{"compound": "Mg3Hf2ZrN6", "space_group": "C2/m", "method": "r2SCAN", "elastic Debye temperature [K]": 642.8}
{"compound": "Cs₄HgP₂", "space_group": "R3̄m, no. 166", "system": "neutral antisite P on the Hg sublattice, calculated in a cell of 28 atoms", "method": "HSE06", "calculated widest gap near the Fermi level [eV]": 0.859, "calculated gap between filled and empty levels [eV]": 0.859, "net spin moment of the cell [μB]": 1, "largest spin moment on one atom [μB]": 0.179}
{"compound": "(100) NbPt₃ surface", "space_group": "Pmmn, no. 59", "system": "9.1-Å-thick slab", "method": "PBEsol", "work function [eV]": 5.12}
{"compound": "PbCd₃Se₂S₂", "space_group": "Pmm2, no. 25", "method": "TASK", "calculated band gap [eV]": 2.28}
{"compound": "Pt₄In", "system": "thin (100)-oriented layer, roughly 9 Å in thickness, a {310} face of the cubic parent, outermost platinum substituted with iridium", "method": "optB86b-vdW", "calculated band gap [eV]": 0.00}
{"compound": "Sc₃Al₃N₂O₆", "space_group": "C2/m, no. 12", "system": "Y atom occupying a Sc lattice site (4-fold site), 1 out of 6", "method": "r2SCANh", "calculated widest gap near the Fermi level [eV]": 4.069, "calculated gap between filled and empty levels [eV]": 4.069}
{"compound": "Ti2MnFePt2Al2", "space_group": "P-4m2", "system": "neutral Ti-on-Fe antisite, 32-atom cell, from the pure elements", "method": "SevenNet-l3i5 (machine-learned potential)", "formation energy [eV]": 0.21}
{"compound": "Sc₄InAlN₆", "space_group": "Pmm2, no. 25", "system": "neutral N monovacancy (site 2 of 6), calculated in a cell of 48 atoms", "method": "r2SCAN", "mean outward shift of the defect site's first shell of neighbours [Å]": 0.074, "largest shift of a host atom [Å]": 0.079}
{"compound": "Ba₂MnS₃", "space_group": "Pnma, no. 62", "system": "Al atom occupying a Mn lattice site, 25% Al-doped", "method": "r2SCAN", "remark": "not the ground state; doubtful: the moment doesn't fit the electron count, so bands are partly filled on this k-mesh", "net spin moment of the cell [μB]": 14.4, "largest spin moment on one atom [μB]": 4.257}
{"compound": "TaNb₃C₂", "space_group": "Pmn2₁, no. 31", "system": "neutral antisite Nb on the Ta sublattice, relative to the pure elements, supercell of 24 atoms", "method": "r2SCAN", "formation energy [eV]": 0.18}
{"compound": "BaCaRu2O8", "space_group": "P-1", "method": "PBEsol", "calculated widest gap near the Fermi level [eV]": 0.465, "calculated gap between filled and empty levels [eV]": 0.465}
{"compound": "SiGe", "space_group": "P3m1", "experiment": "Si0.5Ge0.5 (alloy, amorphous): optical gap 1.43 eV (film, hydrogenated a-Si,Ge:H, about 50 at.% Ge, magnetron sputtered, Tauc plot)", "method": "LDA", "calculated widest gap near the Fermi level [eV]": 0.331, "calculated gap between filled and empty levels [eV]": 0.331}
{"compound": "CaF2-type PtAl₂", "system": "W atom occupying a Pt lattice site, 1 out of 8", "method": "HSE06", "density of states within about 0.4 eV of the Fermi level [states/eV per atom]": 0.387}
{"compound": "Sc8PdCu2", "space_group": "C2/m", "system": "(110) surface, 8.9 Å film", "method": "PBEsol", "density of states within about 0.2 eV of the Fermi level [states/eV per atom]": 1.451}
{"compound": "ZrRu₂Sn", "space_group": "P4/mmm, no. 123", "system": "neutral antisite Zr on the Ru sublattice, calculated in a cell of 32 atoms", "method": "r2SCAN", "mean outward shift of the defect site's first shell of neighbours [Å]": 0.075, "largest shift of a host atom [Å]": 0.080}
{"compound": "MgZn₅SeTe₅", "space_group": "P3m1, no. 156", "system": "neutral Mg self-interstitial, calculated in a cell of 36 atoms", "method": "HSE06", "calculated widest gap near the Fermi level [eV]": 1.220, "calculated gap between filled and empty levels [eV]": 1.220}
{"compound": "CoNi₃Cu₄", "space_group": "P4̄m2, no. 115", "system": "Pt atom occupying a Co lattice site, 1 out of 4", "method": "r2SCAN", "density of states within about 0.4 eV of the Fermi level [states/eV per atom]": 0.829, "spin polarisation near the Fermi level [%]": -56.27, "net spin moment of the cell [μB]": 11.41, "largest spin moment on one atom [μB]": 2.002}
{"compound": "Heusler MnFe₂Si", "system": "Ca atom occupying a Mn lattice site, 1 out of 8", "method": "r2SCAN", "remark": "doubtful", "density of states within about 0.4 eV of the Fermi level [states/eV per atom]": 0.519, "spin polarisation near the Fermi level [%]": 48.77, "net spin moment of the cell [μB]": 19, "largest spin moment on one atom [μB]": 2.987}
{"compound": "(100) NbCoGe surface", "space_group": "Pnma, no. 62", "system": "9.4-Å-thick slab", "method": "LDA", "work function [eV]": 4.93}
{"compound": "Ta₄NiP", "space_group": "P4/mcc, no. 124", "method": "LDA", "remark": "doubtful: it includes the strain energy of another functional's geometry", "formation energy [eV per atom]": -0.50}
{"compound": "Be₃HgS₄", "space_group": "P4̄3m, no. 215", "method": "GLLB-SC", "calculated band gap [eV]": 3.63}
{"compound": "Ga₂Al₂P₃Sb", "space_group": "P3m1, no. 156", "system": "neutral antisite Al on the Sb sublattice, calculated in a cell of 32 atoms", "method": "r2SCAN", "mean outward shift of the defect site's first shell of neighbours [Å]": -0.078, "largest shift of a host atom [Å]": 0.153}
{"compound": "(100) CaNiCN surface", "space_group": "P4/nmm, no. 129", "system": "5.1-Å-thick slab", "method": "r2SCAN+rVV10", "remark": "doubtful", "density of states within about 0.2 eV of the Fermi level [states/eV per atom]": 0.460}
{"compound": "SnGeO₄", "space_group": "Cmmm, no. 65", "method": "PBEsol", "volume [Å³ per atom]": 10.8}
{"compound": "Hf2TiGe2", "space_group": "P4/mbm", "system": "(101) surface, 9.8 Å film", "method": "r2SCAN", "work function [eV]": 3.81}
{"compound": "HfVCo₂Si₂", "space_group": "Pmn2₁, no. 31", "method": "LDA", "remark": "doubtful: it includes the strain energy of another functional's geometry", "formation energy [eV per atom]": -0.77}
{"compound": "ScTe", "space_group": "Cmcm", "method": "PBEsol", "density of states within about 0.4 eV of the Fermi level [states/eV per atom]": 0.614}
{"compound": "fluorite-type PtSn2", "space_group": "Fm-3m", "system": "Au substituting for Pt, 1 in 8", "method": "r2SCAN+rVV10", "substitution energy [eV]": 1.35}
{"compound": "MgScPtCu", "space_group": "F4̄3m, no. 216", "system": "Ni atom occupying a Pt lattice site, 1 out of 8", "method": "r2SCAN", "density of states within about 0.4 eV of the Fermi level [states/eV per atom]": 0.546}
{"compound": "(101̄0) Ba₂Pt₄InSn surface", "space_group": "P3̄m1, no. 164", "system": "4.0-Å-thick slab", "method": "PBEsol", "density of states within about 0.2 eV of the Fermi level [states/eV per atom]": 0.550}
{"compound": "zinc-blende MgSe", "system": "Rh atom occupying a Mg lattice site, 12.5% Rh-doped", "method": "rSCAN", "net spin moment of the cell [μB]": 3, "largest spin moment on one atom [μB]": 1.892}
{"compound": "Sc₄TiAl₃", "space_group": "P4/mmm, no. 123", "system": "neutral Ti monovacancy, relative to the pure elements, supercell of 32 atoms", "method": "PBEsol", "formation energy [eV]": 0.22}